First-principles data

We ran rev-vdW-DF2 on OOH adsorbed on Ru(0001) (remark: a bond is so stretched that an adsorbate may be little more than its pieces; some starts fell apart, so it may be short-lived) and found that its d_min(O–Ru), adsorbate O to surface Ru is 2.08 Å and its intra-adsorbate O–H bond length is 0.98 Å.